First-principles data

Formula & Space group & System & Method & Remark & Result \\
\hline
zinc-blende AlP & F-43m & Na on Al's site, charge -2 & hybrid DFT (HSE06) & its small supercell probably lowers the symmetry & on-site IFC of Na (softest axis) 5.1 eV/Å²; on-site IFC of Na (intermediate axis) 5.1 eV/Å²; largest eigenvalue of the on-site force-constant matrix of Na 5.3 eV/Å² \\
C & Fd-3m & interstitial Na, charge +1 & hybrid DFT (HSE06) & from a small supercell, whose images affect the defect strongly & direction-independent on-site spring constant k of sodium 57.3 eV/Å² \\
diamond cubic Si & Fd-3m & interstitial Na, charge +1 & DFT (r2SCAN) & - & direction-independent on-site spring constant k of sodium 8.9 eV/Å² \\